RPA@r2SCAN predicts that Nb2Pd3Pt3 (C222) has a mixing energy relative to NbPd3 and NbPt3 in the I4/mmm structure of -25.41 meV atom⁻¹.